- Li2FeP2Se6 (space group P312): GGA-PBEsol net magnetic moment 0.36 μB per atom
- strontium selenogallate (space group Cccm, No. 66), +1.2% biaxial strain in the (010) plane: LDA hole mass (harmonic mean over directions) 0.661 m_e
- zirconium disulfide (space group Fm-3m, No. 225): WC mean Fermi velocity 3.407 10⁵ m/s
- Co6AgNi (space group P-6m2): MACE-MPA-0 (machine-learned potential) volume 11.8 Å³ per atom